DFT results

InGaZnO₄ quenched into the amorphous state at 3 K ps⁻¹, Zn atom (neighbours O at 1.97, 2.01, 2.04 and 2.09 Å; H at 1.81 Å; nearest metal Ga at 2.97 Å; 1.81 Å from the defect) at interstitial H (charge -1; as H on metal; nearest metals Zn at 1.8 Å, Zn at 2.0 Å, Ga at 2.0 Å, Ga at 2.8 Å and Zn at 3.1 Å) by DFT-r2SCAN (remark: not checked against measurements; a learned potential made the glass; usually not the lowest form at this charge; without the cell's charged background, about 0.2 eV higher per unit of positive charge; with the core hole its sign may differ) -> initial-state chemical shift of the Zn 1s binding energy from its mean in the defect-free film -0.29 eV, initial-state ΔBE(Zn 1s) vs. the same atom without the defect -0.19 eV